We ran PET-OMat-S (machine-learned potential) on HgSn4Se5 (R-3m, #166) (remark: without LO-TO splitting) and found that its top zone-centre optical mode is 144 1/cm.